## BaSrTiTe<sub>2</sub>Se<sub>2</sub> in #4
AM05 results
remark: doubtful: it includes the strain energy of another functional's geometry
energy of mixing from BaSrTiSe4 and BaSrTiTe4 in the P21/m structure: 5.818 meV/atom

## Ba2Sr2Ti2Te7Se in P1
HSE06 results
remark: doubtful: the cell and its end members may not have kept one structure
energy of mixing from BaSrTiSe4 and BaSrTiTe4 in the P21/m structure: -2.000 meV/atom